K1 P6 Rb1 (space group I422) by DFT-PBEsol => volume 30.6 Å³ per atom